Relaxed structures from a DFT study of Ba on Ga's site in GaAl3P4 (P-43m)

They can include metastable forms and reference structures, such as a clean host or a free molecule. Learned potentials proposed many of the starting structures, and made any amorphous part.

A periodic cell (Al18BaGa5P24, charge -1), relaxed in r2SCAN with forces of up to 0.14 eV/Å left:
48
Lattice="-5.4726 -5.4726 5.4726 -5.4726 5.4726 5.4726 -5.4726 0 -10.9453" pbc="T T T"
P -6.836 1.294 -6.912
Ga -5.455 0 -5.557
Al -8.174 2.638 -5.502
Al -8.123 -2.682 -5.435
P -4.157 1.36 -4.198
P -6.759 -1.312 -4.119
P -9.578 1.324 -4.109
P -9.176 -3.754 -3.691
Al -13.645 -0.099 -2.752
Al -2.835 -0.034 -2.842
Al -5.477 2.723 -2.768
Al -5.485 -2.748 -2.723
Al -8.212 -0.031 -2.748
Al -10.971 2.629 -2.694
Al -10.919 -2.676 -2.646
P -4.091 -1.408 -1.377
P -6.852 1.374 -1.416
P -9.574 4.045 -1.39
P -6.812 -4.107 -1.297
P -9.597 -1.296 -1.292
P -12.342 1.295 -1.311
Ga -5.469 0.014 -0.097
Al -8.218 -2.724 -0.006
Al -8.217 2.701 -0.006
Ga -10.963 0.01 0.078
P -6.835 -1.288 1.27
P -4.091 1.296 1.297
P -12.34 -1.404 1.365
P -9.582 1.37 1.4
P -6.858 4.05 1.376
Al -5.515 -2.669 2.625
Al -2.793 -0.101 2.738
Al -8.219 -0.03 2.735
Al -5.461 2.633 2.683
Al -13.606 -0.034 2.823
P -7.3 -3.71 3.638
P -3.94 3.837 3.923
P -4.148 -1.43 4.132
P -9.68 -1.308 4.101
P -6.85 1.321 4.099
Ba -5.516 -5.116 5.444
Al -8.32 -2.671 5.424
Ga -10.988 0.003 5.531
Ga -5.477 -0.033 5.468
Al -8.258 2.635 5.492
P -6.815 -1.429 6.797
P -9.607 1.293 6.893
P -7.022 3.831 7.015

A periodic cell (Al18BaGa5P24, charge +1), relaxed in r2SCAN with forces of up to 0.12 eV/Å left:
48
Lattice="-5.4726 -5.4726 5.4726 -5.4726 5.4726 5.4726 -5.4726 0 -10.9453" pbc="T T T"
P -6.819 1.279 -6.876
Al -8.12 -2.554 -5.47
Ga -5.409 0.018 -5.47
Al -8.162 2.575 -5.482
P -6.798 -1.264 -4.064
P -9.644 1.37 -4.102
P -9.176 -3.596 -3.598
Al -5.494 -2.715 -2.717
Al -8.258 0.04 -2.721
Al -2.764 0.031 -2.733
Al -11.058 2.715 -2.721
Al -5.529 2.742 -2.743
Al -11.046 -2.612 -2.622
P -4.116 -1.375 -1.388
P -6.878 1.384 -1.375
P -9.617 4.077 -1.382
P -6.812 -4.059 -1.273
P -9.617 -1.288 -1.295
P -12.408 1.331 -1.322
Ga -5.506 -0.027 -0.06
Al -8.242 -2.696 0.037
Ba -15.625 0.007 0.035
Al -8.253 2.721 -0.005
Ga -10.999 0.04 0.063
P -4.117 1.313 1.284
P -6.909 4.107 1.348
P -9.602 -4.07 1.371
P -12.413 -1.357 1.355
P -6.873 -1.32 1.352
P -9.624 1.389 1.389
Al -5.61 2.598 2.587
Al -5.56 -2.721 2.714
Al -2.77 -0.055 2.681
Al -8.261 -0.003 2.733
Al -13.605 -0.001 2.906
P -3.778 3.616 3.616
P -6.918 -4.051 4.032
P -9.641 -1.356 4.084
P -4.134 -1.38 4.087
P -6.899 1.35 4.099
Al -8.254 -2.752 5.395
Ga -5.467 0.017 5.409
Ga -10.953 -0.034 5.512
Al -8.268 2.715 5.48
P -6.811 -1.395 6.74
P -9.631 1.349 6.857
P -6.948 3.996 6.876
Al -8.145 -0.012 8.057

A periodic cell (Al18BaGa5P24, charge +1, atomic moments summing to 1 μB), relaxed in r2SCAN with forces of up to 0.15 eV/Å left:
48
Lattice="-5.4726 -5.4726 5.4726 -5.4726 5.4726 5.4726 -5.4726 0 -10.9453" pbc="T T T"
P -9.586 -1.414 -6.826
P -6.823 1.28 -6.846
Ba -10.615 -5.118 -5.797
Ga -5.43 -0.019 -5.498
Al -8.096 -2.629 -5.433
Al -8.153 2.616 -5.435
P -6.777 -1.3 -4.057
P -9.602 1.346 -4.086
P -4.155 1.391 -4.137
P -12.354 4.011 -4.054
P -9.2 -3.737 -3.659
Al -13.578 -0.061 -2.819
Al -2.853 -0.065 -2.813
Al -5.482 -2.75 -2.706
Al -8.235 0.004 -2.719
Al -10.993 2.698 -2.712
Al -5.511 2.736 -2.733
Al -10.992 -2.673 -2.615
P -4.104 -1.415 -1.351
P -6.865 1.375 -1.375
P -9.579 4.046 -1.352
P -6.829 -4.086 -1.29
P -9.601 -1.31 -1.3
P -12.36 1.325 -1.321
Ga -5.483 -0.006 -0.083
Al -8.237 -2.717 0.015
Al -8.22 2.704 0.026
Ga -10.967 0.019 0.064
P -6.88 -1.291 1.315
P -4.118 1.277 1.323
P -12.349 -1.376 1.373
P -9.599 1.372 1.404
P -6.853 4.081 1.389
Al -5.493 -2.624 2.624
Al -2.738 -0.077 2.719
Al -5.516 2.609 2.67
Al -8.241 0.004 2.761
Al -13.614 -0.061 2.862
P -7.283 -3.727 3.711
P -3.77 3.685 3.76
P -9.666 -1.322 4.107
P -6.863 1.34 4.125
Ga -5.442 0 5.44
Al -8.344 -2.669 5.508
Ga -10.976 0.008 5.528
Al -8.216 2.701 5.526
P -6.774 -1.418 6.765
P -9.598 1.324 6.901

A periodic cell (Al18BaGa5P24, charge +3), relaxed in r2SCAN:
48
Lattice="-5.4726 -5.4726 5.4726 -5.4726 5.4726 5.4726 -5.4726 0 -10.9453" pbc="T T T"
Al -8.375 -0.046 -7.976
P -6.839 1.346 -6.893
P -9.668 -1.453 -6.688
Ga -5.472 -0.039 -5.552
Al -8.07 -2.804 -5.535
Ga -10.951 0.009 -5.373
Al -8.076 2.796 -5.413
P -9.337 -4.529 -4.505
P -9.469 1.364 -4.155
P -12.331 -1.375 -4.052
P -6.78 -1.401 -4.141
P -12.696 3.591 -3.557
Al -2.885 0.011 -2.921
Al -10.931 -2.838 -2.833
Al -8.13 -0.022 -2.792
Al -10.702 2.68 -2.685
Al -13.609 0.053 -2.609
P -9.522 -1.442 -1.514
P -6.817 -4.061 -1.428
P -12.123 1.366 -1.388
P -6.803 1.378 -1.402
P -9.46 4.151 -1.385
P -4.033 -1.342 -1.319
P -14.867 -0.895 -0.829
Al -8.182 -2.724 -0.076
Ga -10.836 -0.082 -0.028
Ba -1.212 0.026 0.031
Ga -5.479 0.053 -0.018
Al -8.163 2.723 -0.018
P -9.621 -4.081 1.223
P -6.84 -1.315 1.307
P -9.516 1.365 1.328
P -12.125 -1.425 1.39
P -4.068 1.399 1.426
P -6.832 4.129 1.39
Al -10.846 -2.773 2.746
Al -5.434 -2.643 2.655
Al -13.519 -0.075 2.677
Al -8.17 0.048 2.719
Al -10.869 2.736 2.705
Al -5.558 2.724 2.748
P -7.342 -3.576 3.623
P -9.634 -1.237 4.079
P -6.815 1.381 4.188
Ga -11.032 0.034 5.447
Al -8.369 -2.497 5.505
Al -8.348 2.549 5.542
P -9.653 1.241 6.928

A periodic cell (Al18BaGa5P24, atomic moments summing to 0.5 μB), relaxed in r2SCAN with forces of up to 0.23 eV/Å left:
48
Lattice="-5.4726 -5.4726 5.4726 -5.4726 5.4726 5.4726 -5.4726 0 -10.9453" pbc="T T T"
P -6.802 1.28 -6.878
Al -8.129 -2.575 -5.454
Ga -5.407 0.017 -5.485
Al -8.152 2.595 -5.497
P -6.783 -1.263 -4.082
P -9.626 1.375 -4.108
P -9.154 -3.596 -3.596
Al -2.785 0.021 -2.759
Al -5.498 -2.72 -2.721
Al -8.256 0.024 -2.73
Al -11.046 2.696 -2.711
Al -5.532 2.743 -2.744
Al -11.016 -2.618 -2.633
P -4.114 -1.388 -1.393
P -6.88 1.374 -1.379
P -9.603 4.075 -1.39
P -6.799 -4.075 -1.27
P -9.626 -1.277 -1.287
P -12.399 1.332 -1.31
Ga -5.497 -0.033 -0.073
Al -8.238 -2.697 0.016
Ba -15.772 0.035 0.02
Al -8.246 2.722 -0.006
Ga -10.99 0.041 0.07
P -6.873 -1.317 1.34
P -4.137 1.297 1.274
P -9.605 -4.06 1.356
P -12.403 -1.357 1.361
P -9.616 1.392 1.395
P -6.895 4.094 1.357
Al -5.561 2.609 2.607
Al -5.553 -2.708 2.704
Al -8.254 -0.002 2.737
Al -2.78 -0.044 2.695
Al -13.606 0.015 2.886
P -3.749 3.62 3.635
P -6.989 -3.999 3.981
P -4.131 -1.379 4.091
P -9.649 -1.35 4.089
P -6.885 1.353 4.096
Al -8.273 -2.732 5.419
Ga -5.462 0.01 5.419
Ga -10.951 -0.02 5.526
Al -8.272 2.696 5.482
P -6.802 -1.383 6.744
P -9.618 1.339 6.88
P -6.983 3.96 6.916
Al -8.139 -0.034 8.09

A periodic cell (Al18BaGa5P24, charge +2, atomic moments summing to 1.5 μB), relaxed in r2SCAN with forces of up to 0.13 eV/Å left:
48
Lattice="-5.4726 -5.4726 5.4726 -5.4726 5.4726 5.4726 -5.4726 0 -10.9453" pbc="T T T"
P -6.823 1.284 -6.859
Al -8.077 -2.617 -5.462
Ga -5.438 -0.018 -5.484
Al -8.136 2.591 -5.402
P -9.607 1.338 -4.081
P -4.162 1.396 -4.117
P -12.324 4.043 -4.087
P -6.782 -1.308 -4.041
P -9.167 -3.726 -3.653
Al -13.547 -0.047 -2.851
Al -2.877 -0.086 -2.807
Al -5.483 -2.753 -2.692
Al -8.233 0.008 -2.709
Al -10.995 2.712 -2.728
Al -5.525 2.739 -2.722
Al -10.985 -2.668 -2.611
P -6.876 1.384 -1.363
P -6.834 -4.084 -1.281
P -4.117 -1.413 -1.327
P -9.595 -1.315 -1.299
P -12.35 1.321 -1.332
P -9.596 4.051 -1.347
Ga -5.502 0.002 -0.072
Al -8.242 -2.72 0.024
Al -8.234 2.709 0.034
Ga -10.964 0.02 0.065
P -6.894 -1.285 1.322
P -4.113 1.285 1.336
P -12.351 -1.37 1.372
P -9.607 1.376 1.408
P -6.862 4.086 1.397
Al -5.49 -2.612 2.611
Al -2.729 -0.086 2.707
Al -5.56 2.589 2.665
Al -8.254 0.008 2.765
Al -13.604 -0.076 2.884
P -7.299 -3.727 3.692
P -3.721 3.622 3.712
P -4.112 -1.414 4.114
P -9.672 -1.321 4.109
P -6.878 1.336 4.139
Ga -5.439 0.003 5.435
Al -8.355 -2.668 5.503
Ga -10.98 0.006 5.534
Al -8.215 2.711 5.538
P -6.764 -1.439 6.752
P -9.601 1.321 6.909
Ba -10.571 0.369 10.565

A periodic cell (Al18BaGa5P24, charge -1), relaxed in r2SCAN:
48
Lattice="-5.4726 -5.4726 5.4726 -5.4726 5.4726 5.4726 -5.4726 0 -10.9453" pbc="T T T"
P -9.334 3.833 -7.068
P -6.799 1.304 -6.907
P -9.596 -1.393 -6.813
Ga -5.422 0.004 -5.558
Ga -10.929 -0.015 -5.486
Al -8.136 2.658 -5.51
Al -8.108 -2.679 -5.449
P -6.744 -1.302 -4.128
P -9.559 1.358 -4.125
P -12.515 3.814 -3.879
P -9.24 -3.806 -3.794
Al -13.607 -0.06 -2.765
Al -8.192 -0.001 -2.77
Al -2.798 0.012 -2.843
Al -10.899 -2.673 -2.675
Al -10.936 2.65 -2.689
P -4.053 -1.388 -1.393
P -6.83 1.393 -1.43
P -9.533 4.068 -1.398
P -6.799 -4.077 -1.323
P -9.568 -1.287 -1.321
P -12.295 1.304 -1.308
Ga -5.448 0.022 -0.116
Al -8.193 -2.698 -0.017
Al -8.187 2.72 -0.009
Ga -10.93 0.004 0.069
P -9.602 -4.094 1.272
P -6.805 -1.269 1.27
P -4.07 1.307 1.27
P -12.314 -1.388 1.367
P -9.549 1.38 1.391
P -6.832 4.075 1.372
Al -5.476 -2.644 2.627
Al -10.924 -2.725 2.702
Al -2.772 -0.066 2.744
Al -8.181 0.007 2.736
Al -10.924 2.744 2.734
Al -5.417 2.657 2.665
Al -13.6 0.009 2.79
P -7.224 -3.705 3.676
P -9.648 -1.283 4.097
P -6.811 1.366 4.096
Ba -5.53 -5.276 5.408
Al -8.286 -2.644 5.421
Ga -10.979 0.021 5.507
Al -8.24 2.65 5.495
P -6.788 -1.393 6.789
P -9.598 1.302 6.875

A periodic cell (Al18BaGa5P24, charge -1), relaxed in r2SCAN with forces of up to 0.10 eV/Å left:
48
Lattice="-5.4726 -5.4726 5.4726 -5.4726 5.4726 5.4726 -5.4726 0 -10.9453" pbc="T T T"
P -6.805 1.303 -6.895
Ba -10.939 -5.279 -5.465
Ga -5.432 0.006 -5.535
Al -8.153 2.648 -5.502
Al -8.124 -2.66 -5.441
P -6.758 -1.296 -4.111
P -9.576 1.351 -4.11
P -12.546 3.806 -3.869
P -9.198 -3.748 -3.723
Al -13.624 -0.063 -2.763
Al -2.814 0.003 -2.828
Al -10.916 -2.659 -2.653
Al -5.472 -2.729 -2.725
Al -8.209 -0.005 -2.746
Al -10.964 2.644 -2.677
P -4.079 -1.388 -1.38
P -6.843 1.383 -1.404
P -9.56 4.068 -1.388
P -6.798 -4.086 -1.296
P -9.587 -1.283 -1.295
P -12.33 1.308 -1.298
Ga -5.459 0.015 -0.089
Al -8.207 -2.704 -0.003
Al -8.209 2.716 -0.003
Ga -10.955 0.015 0.082
P -9.615 -4.084 1.291
P -6.828 -1.282 1.287
P -4.083 1.307 1.292
P -12.336 -1.387 1.372
P -9.574 1.383 1.399
P -6.855 4.071 1.378
Al -5.501 -2.661 2.647
Al -10.947 -2.731 2.718
Al -8.208 -0.006 2.738
Al -5.454 2.644 2.669
Al -2.792 -0.064 2.758
Al -13.6 0.004 2.822
P -7.207 -3.76 3.725
P -3.873 3.809 3.862
P -4.142 -1.397 4.139
P -9.655 -1.302 4.102
P -6.842 1.351 4.1
Al -8.29 -2.663 5.433
Ga -10.978 0.006 5.527
Ga -5.472 -0.012 5.468
Al -8.264 2.646 5.494
P -6.8 -1.397 6.798
P -9.611 1.303 6.89

A periodic cell (Al18BaGa5P24, charge +2, atomic moments summing to 1.5 μB), relaxed in r2SCAN with forces of up to 0.11 eV/Å left:
48
Lattice="-5.4726 -5.4726 5.4726 -5.4726 5.4726 5.4726 -5.4726 0 -10.9453" pbc="T T T"
P -6.774 1.309 -6.895
Al -8.124 -2.631 -5.479
Ga -5.421 0.001 -5.493
Al -8.091 2.637 -5.465
Ba -10.911 5.281 -5.405
P -6.786 -1.295 -4.094
P -9.579 1.393 -4.121
P -9.255 -3.777 -3.792
Al -2.797 0.019 -2.813
Al -5.465 -2.719 -2.743
Al -10.951 -2.631 -2.672
Al -8.198 0.036 -2.744
Al -10.911 2.627 -2.618
P -4.092 -1.353 -1.39
P -6.835 1.397 -1.389
P -9.563 4.103 -1.383
P -6.809 -4.046 -1.323
P -9.561 -1.293 -1.343
P -12.334 1.313 -1.291
Ga -5.491 -0.003 -0.074
Al -8.206 -2.689 0
Al -8.207 2.725 -0.012
Ga -10.922 -0.006 0.068
P -9.601 -4.059 1.311
P -6.848 -1.295 1.335
P -4.088 1.326 1.283
P -12.323 -1.366 1.369
P -9.576 1.398 1.375
P -6.865 4.108 1.36
Al -5.517 2.643 2.608
Al -10.94 -2.726 2.729
Al -5.492 -2.657 2.678
Al -8.218 0.027 2.732
Al -13.589 -0.003 2.821
Al -2.847 0.035 2.808
P -3.726 3.71 3.701
P -7.08 -3.858 3.862
P -4.156 -1.373 4.149
P -9.625 -1.303 4.084
P -6.842 1.391 4.105
Al -8.276 -2.655 5.443
Al -8.338 2.637 5.429
Ga -10.993 -0.009 5.472
Ga -5.478 0.044 5.469
P -6.808 -1.37 6.786
P -9.651 1.323 6.87
P -7.255 3.68 7.246
Al -8.126 0.041 8.124

A periodic cell (Al36BaGa11P48, charge -1), relaxed in r2SCAN with forces of up to 0.13 eV/Å left:
96
Lattice="5.4726 10.9453 5.4726 5.4726 5.4726 -10.9453 -5.4726 10.9453 -5.4726" pbc="T T T"
Ba 0.091 16.323 -16.323
P 1.356 15.067 -12.342
Ga 0.023 10.933 -10.955
Al 2.725 13.7 -10.961
Ga -0.011 16.425 -10.956
Al 2.733 19.177 -10.949
P 4.098 9.59 -9.587
P 1.371 12.324 -9.593
P 4.107 15.048 -9.591
P -1.378 15.054 -9.581
P 1.369 17.794 -9.591
P 4.102 20.539 -9.576
Al 2.733 10.956 -8.223
Al -0.007 13.672 -8.229
Al 5.468 13.681 -8.209
Al 2.743 16.418 -8.233
Al 5.478 19.163 -8.222
Al 2.724 21.892 -8.2
Al 5.484 8.301 -8.148
Al 5.426 24.561 -8.138
P 4.097 6.849 -6.867
P 1.367 9.584 -6.852
P -1.39 12.324 -6.852
P 1.382 15.028 -6.889
P 4.11 17.787 -6.865
P 6.822 20.566 -6.871
P 6.824 9.655 -6.777
P 4.092 12.316 -6.845
P 6.842 15.049 -6.85
P 1.36 20.514 -6.843
P 4.091 23.206 -6.778
Ga -0.01 5.462 -5.451
Al 2.719 8.198 -5.484
Ga -0.008 10.954 -5.485
Al 8.116 13.607 -5.456
Al 2.73 13.682 -5.482
Al -2.673 13.772 -5.463
Ga 0.05 16.418 -5.532
Ga 5.475 16.419 -5.478
Al 2.762 19.163 -5.485
Al 8.17 19.207 -5.506
Ga 5.415 10.947 -5.424
P 1.397 17.746 -4.184
P 4.175 20.516 -4.152
P 1.356 6.851 -4.104
P -1.393 9.596 -4.12
P 4.058 9.554 -4.095
P 1.36 12.322 -4.106
P 6.763 12.272 -4.076
P 4.105 15.042 -4.114
P -1.303 15.126 -4.123
P 6.857 17.788 -4.118
P -3.795 12.672 -3.796
P 9.226 14.722 -3.788
Al -0.015 8.226 -2.751
Al 2.746 16.421 -2.752
Al 0.018 19.081 -2.831
Al 2.801 21.87 -2.818
Al 2.726 5.483 -2.743
Al 5.466 8.209 -2.746
Al 2.716 10.944 -2.731
Al -2.677 10.998 -2.68
Al -0.002 13.702 -2.742
Al 5.461 13.691 -2.712
Al 8.128 16.396 -2.674
Al 5.483 19.144 -2.747
P 1.684 20.199 -1.719
P 1.363 4.115 -1.378
P 4.104 6.843 -1.384
P -1.382 6.861 -1.383
P 1.355 9.574 -1.369
P 4.082 12.315 -1.364
P 1.37 15.068 -1.376
P 4.168 17.735 -1.385
P -1.372 17.811 -1.375
P -1.322 12.334 -1.323
P 6.794 15.044 -1.298
Ga -0.005 5.488 -0.01
Al 2.739 8.209 -0.01
Ga 5.468 10.945 0
Ga 0.009 10.952 0.006
Al 2.724 13.693 0.001
Al 8.199 13.67 0.008
Ga -0.003 16.435 -0.005
Al 2.809 19.09 -0.05
P 1.346 12.317 1.341
P 4.076 15.094 1.347
P 1.37 6.848 1.365
P 4.096 9.576 1.366
P 6.829 12.313 1.381
P 1.358 17.828 1.355
Al 2.74 5.48 2.738
Al 2.701 10.972 2.7
Al 5.442 13.734 2.694
Al 2.721 16.44 2.72
P 3.892 12.54 3.889

A periodic cell (Al36BaGa11P48, charge +1), relaxed in r2SCAN:
96
Lattice="5.4726 10.9453 5.4726 5.4726 5.4726 -10.9453 -5.4726 10.9453 -5.4726" pbc="T T T"
P 1.75 18.281 -14.548
Al 2.832 16.429 -13.515
P 4.078 12.318 -12.319
P 1.343 15.05 -12.322
P 4.089 23.261 -12.298
P 4.183 17.828 -12.231
Ga 0.051 10.953 -10.998
Ga 5.464 10.957 -10.945
Al 2.719 13.682 -10.944
Ga -0.011 16.422 -10.937
Al 2.739 19.174 -10.908
P 4.081 9.591 -9.592
P 1.352 12.317 -9.573
P 6.834 12.311 -9.575
P -1.39 15.049 -9.574
P 4.107 15.032 -9.585
P 1.367 17.783 -9.58
P 4.114 20.533 -9.559
P 6.828 23.267 -9.581
Al 0.043 8.192 -8.229
Al 2.725 10.949 -8.212
Al 8.194 10.963 -8.19
Al -0.04 13.662 -8.218
Al 5.475 13.679 -8.2
Al 2.737 16.398 -8.232
Al 8.218 16.425 -8.18
Al 5.486 19.143 -8.216
Al 2.733 21.889 -8.2
Al 5.407 24.621 -8.21
Al 5.368 8.337 -8.076
P 1.366 15.011 -6.881
P 4.112 17.761 -6.874
P 9.531 17.828 -6.884
P 1.364 20.51 -6.851
P 6.858 20.514 -6.861
P 4.07 6.827 -6.833
P 1.362 9.577 -6.841
P 6.837 9.636 -6.767
P -1.441 12.287 -6.817
P 4.097 12.309 -6.849
P 6.84 15.041 -6.839
P 4.102 23.241 -6.822
Ga 0.037 5.425 -5.458
Al 2.718 8.202 -5.462
Ba -4.65 10.92 -5.478
Ga 0 10.942 -5.476
Al 2.731 13.666 -5.487
Al -2.643 13.841 -5.453
Ga 0.034 16.42 -5.548
Ga 5.478 16.412 -5.477
Al 2.759 19.14 -5.525
Al 8.214 19.134 -5.501
Al 2.733 24.61 -5.469
Ga 5.438 10.985 -5.416
Al 8.194 13.694 -5.437
P 1.413 17.737 -4.171
P 4.199 20.477 -4.197
P 1.344 6.849 -4.095
P -1.43 9.601 -4.129
P 4.085 9.567 -4.1
P 1.362 12.309 -4.106
P 6.833 12.313 -4.084
P 4.111 15.019 -4.128
P 9.52 15.003 -4.062
P -1.281 15.136 -4.068
P 6.859 17.771 -4.113
Al -0.091 19.021 -2.875
Al 2.842 21.864 -2.908
Al 2.758 16.378 -2.762
Al 2.715 5.469 -2.736
Al -0.038 8.209 -2.74
Al 5.466 8.203 -2.747
Al 2.724 10.932 -2.735
Al 0.039 13.693 -2.723
Al 5.465 13.674 -2.725
Al 8.202 16.375 -2.747
P 1.775 20.004 -1.88
P 1.345 4.094 -1.366
P 4.092 6.841 -1.386
P 1.346 9.566 -1.382
P 4.09 12.304 -1.374
P 6.841 15.025 -1.361
P 1.394 15.057 -1.361
P 4.196 17.703 -1.42
Al 2.716 8.197 -0.014
Ga 0.045 10.924 0.046
Ga 5.467 10.93 -0.017
Al 2.746 13.67 0.007
Ga 0 16.409 -0.006
Al 2.845 18.985 -0.016
P 4.08 9.576 1.344
P 1.39 12.302 1.376
P 6.824 12.298 1.372
P 4.105 15.061 1.353
Al 5.416 13.673 2.733
Al 2.735 16.41 2.723

A periodic cell (Al36BaGa11P48, atomic moments summing to 0.5 μB), relaxed in r2SCAN:
96
Lattice="5.4726 10.9453 5.4726 5.4726 5.4726 -10.9453 -5.4726 10.9453 -5.4726" pbc="T T T"
P 1.772 18.269 -14.563
Al 2.834 16.442 -13.539
P 4.09 12.312 -12.316
P 1.357 15.048 -12.324
P 4.093 23.261 -12.307
P 4.187 17.811 -12.228
Ga 0.055 10.939 -10.989
Ga 5.469 10.946 -10.939
Al 2.73 13.681 -10.945
Ga -0.002 16.421 -10.944
Al 2.738 19.168 -10.919
P 4.089 9.58 -9.579
P 1.364 12.312 -9.577
P 6.842 12.31 -9.574
P -1.378 15.046 -9.577
P 4.113 15.033 -9.582
P 1.372 17.78 -9.572
P 4.116 20.528 -9.564
P 6.832 23.276 -9.576
Al 0.034 8.189 -8.223
Al 2.732 10.947 -8.207
Al 8.203 10.947 -8.193
Al -0.027 13.655 -8.22
Al 5.473 13.67 -8.198
Al 2.744 16.395 -8.224
Al 8.211 16.421 -8.195
Al -0.003 19.147 -8.211
Al 5.487 19.143 -8.215
Al 2.74 21.885 -8.196
Al 5.414 24.606 -8.188
Al 5.419 8.328 -8.083
P 1.377 14.999 -6.883
P 4.111 17.768 -6.864
P 9.492 17.857 -6.914
P 6.858 20.525 -6.87
P 4.081 6.836 -6.835
P 1.363 9.577 -6.837
P 6.832 9.651 -6.75
P -1.424 12.292 -6.827
P 4.102 12.303 -6.836
P 6.843 15.034 -6.842
P 1.369 20.51 -6.844
P 4.107 23.227 -6.808
Ga 0.039 5.43 -5.458
Al 2.722 8.201 -5.459
Ga -0.003 10.945 -5.47
Al 2.739 13.665 -5.477
Ga 0.055 16.407 -5.545
Ga 5.481 16.406 -5.477
Al 2.761 19.145 -5.502
Al 8.205 19.15 -5.5
Al 2.739 24.6 -5.459
Ba -4.811 10.897 -5.446
Ga 5.451 10.98 -5.4
Al 8.178 13.663 -5.443
Al -2.646 13.813 -5.447
P 1.408 17.725 -4.184
P 4.201 20.495 -4.184
P 1.353 6.844 -4.089
P -1.415 9.591 -4.119
P 4.086 9.564 -4.091
P 1.368 12.309 -4.099
P 6.826 12.309 -4.062
P 4.111 15.027 -4.114
P -1.279 15.128 -4.09
P 6.861 17.772 -4.112
P 9.454 14.942 -4.005
Al -0.047 19.023 -2.865
Al 2.831 21.854 -2.876
Al 2.753 16.391 -2.752
Al 2.726 5.467 -2.734
Al -0.026 8.21 -2.735
Al 2.729 10.932 -2.725
Al 0.027 13.69 -2.724
Al 5.471 13.681 -2.712
Al 8.187 16.379 -2.72
P 1.777 20.027 -1.855
P 1.357 4.094 -1.366
P 4.104 6.831 -1.382
P 1.356 9.566 -1.371
P 4.097 12.303 -1.364
P 1.388 15.053 -1.358
P 4.196 17.704 -1.396
P 6.844 15.021 -1.335
Al 2.731 8.192 -0.012
Ga 0.045 10.933 0.046
Ga 5.472 10.928 -0.001
Al 2.746 13.672 0.011
Ga 0.002 16.419 -0.003
Al 2.839 19.01 -0.025
P 4.089 9.564 1.357
P 1.388 12.304 1.377
P 6.827 12.3 1.385
P 4.109 15.065 1.353
Al 5.422 13.684 2.734
Al 2.741 16.415 2.72

A periodic cell (Al36BaGa11P48, charge -1), relaxed in r2SCAN:
96
Lattice="5.4726 10.9453 5.4726 5.4726 5.4726 -10.9453 -5.4726 10.9453 -5.4726" pbc="T T T"
Al 2.736 21.875 -13.68
P 1.351 15.053 -12.344
Al 2.723 13.686 -10.964
Ga -0.009 16.421 -10.961
Al 2.731 19.153 -10.951
P 4.09 9.575 -9.583
P 1.371 12.311 -9.595
P 6.838 12.303 -9.577
P 4.102 15.032 -9.588
P -1.378 15.051 -9.589
P 1.368 17.779 -9.581
P 6.822 17.77 -9.593
P 4.097 20.519 -9.578
Al 5.478 8.283 -8.151
Al 2.728 10.943 -8.221
Al -0.012 13.659 -8.239
Al 5.462 13.663 -8.207
Al 2.741 16.398 -8.224
Al 8.18 16.424 -8.235
Al -0.008 19.136 -8.208
Al 5.476 19.147 -8.22
Al 2.725 21.876 -8.201
Al 5.418 24.543 -8.134
P 9.406 17.949 -7.009
P 4.085 6.842 -6.863
P 1.357 9.577 -6.851
P -1.392 12.313 -6.858
P 1.379 15 -6.89
P 4.107 17.774 -6.861
P 6.828 20.546 -6.874
P 6.82 9.632 -6.776
P 4.091 12.296 -6.841
P 6.837 15.031 -6.847
P 1.363 20.501 -6.84
P 4.09 23.186 -6.773
Al 2.706 8.187 -5.481
Ga -0.017 10.947 -5.481
Al 8.109 13.588 -5.453
Al 2.736 13.665 -5.479
Al -2.68 13.758 -5.467
Ga 0.053 16.393 -5.531
Ga 5.475 16.407 -5.475
Al 2.759 19.148 -5.48
Al 8.175 19.184 -5.507
Ga 5.502 21.862 -5.486
Al 2.729 24.603 -5.466
Ba -5.345 10.738 -5.355
Ga 5.413 10.921 -5.419
P 1.395 17.722 -4.186
P 4.181 20.502 -4.158
P 1.351 6.836 -4.099
P 4.056 9.53 -4.091
P -1.401 9.581 -4.121
P 1.363 12.307 -4.105
P 6.759 12.251 -4.077
P 4.105 15.03 -4.108
P -1.304 15.105 -4.125
P 6.85 17.779 -4.113
P -3.805 12.656 -3.805
P 9.193 14.691 -3.76
Al 0.018 19.059 -2.836
Al 2.807 21.863 -2.832
Al 2.725 5.47 -2.742
Al -0.02 8.213 -2.75
Al 2.719 10.926 -2.731
Al -2.685 10.987 -2.684
Al -0.005 13.682 -2.741
Al 5.463 13.675 -2.713
Al 2.744 16.404 -2.745
Al 8.116 16.389 -2.666
Al 5.477 19.13 -2.743
P 1.717 20.159 -1.759
P 1.361 4.102 -1.383
P -1.384 6.844 -1.384
P 4.103 6.824 -1.378
P 1.357 9.558 -1.371
P 4.083 12.301 -1.366
P 1.369 15.046 -1.373
P 4.174 17.713 -1.38
P -1.378 17.796 -1.376
P -1.322 12.309 -1.323
P 6.79 15.028 -1.293
Al 2.811 19.071 -0.055
Ga -0.01 5.468 -0.008
Al 2.736 8.19 -0.007
Ga 0.013 10.934 0.013
Ga 5.468 10.933 0.003
Al 2.724 13.671 0.006
Ga -0.007 16.42 -0.006
Ga 5.462 16.386 0.03
P 4.097 9.559 1.366
P 6.829 12.306 1.377
P 4.07 15.073 1.356
P 1.352 17.818 1.352
Al 5.435 13.71 2.703
Al 2.716 16.429 2.717
